Calculated properties

formula, case, functional, remark, segregation energy from a substitutional site in bulk TiSi2 (negative if bound) (most stable site) [eV]
B substituting for Si at the (011) twin boundary in C54 TiSi2, "one solute atom per 1.13 nm², with a the shortest axis and c the longest", r2SCAN, not checked against measurements, -0.58